Calculated properties

monoclinic Cd2Hg2S3Te in C2, #5 by G0W0@r2SCAN (with r2SCAN's spin-orbit coupling added) => theoretical lowest direct G₀W₀ quasiparticle gap including SOC 0.96 eV, theoretical energy difference between the lowest direct and fundamental quasiparticle gaps (G₀W₀ including spin–orbit coupling) 0.00 eV
defect chalcopyrite Ga2Se4Zn by G0W0@r2SCAN (with r2SCAN's spin-orbit coupling added) => theoretical lowest direct G₀W₀ quasiparticle gap including SOC 2.77 eV, theoretical energy difference between the lowest direct and fundamental quasiparticle gaps (G₀W₀ including spin–orbit coupling) 0.00 eV
rhombohedral Mg5SSe4 in R-3m, #166 by G0W0@r2SCAN (with r2SCAN's spin-orbit coupling added) => theoretical lowest direct G₀W₀ quasiparticle gap including SOC 4.30 eV, theoretical energy difference between the lowest direct and fundamental quasiparticle gaps (G₀W₀ including spin–orbit coupling) 0.81 eV
tetragonal Ba2O6TaY by G0W0@r2SCAN (with r2SCAN's spin-orbit coupling added) => theoretical lowest direct G₀W₀ quasiparticle gap including SOC 5.56 eV, theoretical energy difference between the lowest direct and fundamental quasiparticle gaps (G₀W₀ including spin–orbit coupling) 0.04 eV
monoclinic F8PbY2 in C2/m, #12 by G0W0@r2SCAN (with r2SCAN's spin-orbit coupling added) => theoretical lowest direct G₀W₀ quasiparticle gap including SOC 8.59 eV, theoretical energy difference between the lowest direct and fundamental quasiparticle gaps (G₀W₀ including spin–orbit coupling) 0.16 eV
trigonal BaBi2O6 in P-31m, #162 by G0W0@r2SCAN (with r2SCAN's spin-orbit coupling added) => theoretical lowest direct G₀W₀ quasiparticle gap including SOC 3.29 eV, theoretical energy difference between the lowest direct and fundamental quasiparticle gaps (G₀W₀ including spin–orbit coupling) 0.05 eV